DFT results

With r2SCAN meta-GGA, we obtain for the Ti 2p core level of γ′-TiCo3 (reference: titanium, in space group 194) a XPS binding energy referenced to EF of 453.83 eV, a chemical shift of the core level of 0.03 eV, an initial-state shift of -0.11 eV and a final-state relaxation component of ΔBE of 0.14 eV.